Computed values

r²SCAN gives Cu substituting for Zn (site 1 of 2) in Mg2CdZn2O5 (Imm2) (1 in 10) a computed maximum gap around the Fermi energy of 0.699 eV and a computed ε(lowest unoccupied) − ε(highest occupied) of 0.699 eV.

r²SCAN predicts that a neutral Si vacancy (14-fold site) in HfMoSi4 (P4/mmm) (24-atom cell, from the pure elements) (remark: doubtful: a label or description may not fit the structure that was computed) has an E_form of 2.5 eV.

r²SCAN predicts that Br substituting for I in SrAcO2I (I4mm) (1 in 5) has a length of lattice vector a of 4.293 Å, a c lattice constant of 13.84 Å, an average bond length at the dopant site (22 nearest neighbors) of 4.065 Å and a ΔV_atom/V_atom of -1.185 %.

HSE06 gives a (100) slab of orthorhombic Al1 Hg2 K1 S4 (I222) (12.8 Å film) a computed electronic band gap of 3.0 eV.